DFT results

| compound | space group | case | theory | remark | result |
|---|---|---|---|---|---|
| Gd3S2F4 | I4/mmm | +1.5% uniaxial strain along [001] | HSE | - | total magnetic moment per atom 2.3 μB/atom |
| TaOBr2I | C2/m | - | r²SCAN+D3(BJ) | - | hole effective mass mh* harmonically averaged over directions 2.083 m0 |
| Rb2LaInO4 | P2/m | at the lattice parameters of Rb2LaYO4 | mBEEF | - | CBM effective mass 0.37 m0 |
| BaSbAs | P21/m | - | GGA-PBEsol | doubtful | average DOS within approximately ±0.2 eV of the Fermi level 0.317 states/eV per atom |